Zn4N2ICl (Pmn2_1, #31) was studied in r²SCAN+rVV10, where its ρ equals 5.14 g/cm3, its energy relative to competing phases equals 6 meV per atom and its atomization energy per atom equals 2.90 eV/atom.

NaZnSb (sodium zinc antimonide) (P4/nmm, #129) was studied in r2SCAN, where its ρ equals 4.81 g/cm3 and its energy relative to competing phases equals 8 meV per atom.

Within r2SCAN, Ba4CaSn3 (I4/mcm, #140) is found to have a ρ of 4.68 g/cm3, an energy relative to competing phases of 38 meV per atom and an atomization energy per atom of 3.27 eV/atom.

CuTiCl2F4 (I-4m2, #119) was studied in r²SCAN+U, where its ρ equals 3.04 g/cm3, its energy relative to competing phases equals 95 meV per atom and its Fermi-level density of states equals 0.25 per eV per atom.

Ni2FeO2(BO3) (Pbam, #55) was studied in r²SCAN+U, where its ρ equals 5.16 g/cm3 and its energy relative to competing phases equals -20 meV per atom. When it is measured, the density is 5.19 g/cm³ (bonaccordite).

Te2Cl (ditellurium chloride) (C2/m, #12) was studied in r2SCAN, where its ρ equals 4.68 g/cm3, its energy relative to competing phases equals 33 meV per atom and its atomization energy per atom equals 2.23 eV/atom. In the lab, Te2Cl (Pnma) shows a density of 5.08 g/cm³ (single crystal, X-ray).

Within r²SCAN+rVV10, AlBS3 (C2/m, #12) is found to have a ρ of 2.74 g/cm3, an energy relative to competing phases of 117 meV per atom and an atomization energy per atom of 4.61 eV/atom.

CaEuZr2O6 (Pmn21) was studied in r2SCAN, where its ρ equals 5.87 g/cm3, its energy relative to competing phases equals 4 meV per atom and its atomization energy per atom equals 6.85 eV/atom.